First-principles data

When H-decorated O vacancy near the interface of amorphous SiO₂ on amorphous InGaZnO₄ (interface model 2) (depth in a-SiO₂ = 1.7 Å, relative to interface 1) is calculated with hybrid DFT (HSE06) (remark: one site in one model; one charge is only metastable; the passivant doesn't stay bonded at the defect; includes a wider rearrangement of the stack; an unsure charge correction; this method missed its lab check), the transition level above valence band of amorphous InGaZnO4 (+3/+2) is 2.87 eV.

When a single Si-on-Co antisite defect 0.9 Å under the CoSi(100) surface with Co/Si termination (silicon relaxes away from the ideal site) is calculated with rev-vdW-DF2, the height of Si above the clean surface's top atoms is 0.69 Å, the displacement of Si from the lattice site is 1.56 Å, the distance from Si to the nearest Si is 2.38 Å, the distance from Si to the nearest Co is 2.40 Å, the Bader charge of Si is 0.13 e and the largest displacement of a host atom is 0.23 Å.